First-principles data

| compound | case | functional | remark | ¹⁷O NMR quadrupolar coupling parameter C_Q [MHz] |
|---|---|---|---|---|
| amorphous InGaZnO4 | O atom (bonded to 3 In and 1 Ga; 3.80 Å from the defect) at interstitial H (charge -1; as a hydroxyl; nearest metals Zn at 2.4 Å, Zn at 2.5 Å, In at 2.6 Å, Zn at 3.0 Å and Ga at 3.4 Å) | HSE06 on r2SCAN geometries | such values missed their lab check; a learned potential made the glass; metals trap two of the electrons, and in HSE06 such forms are almost never as stable as charge +1 | 3.83 |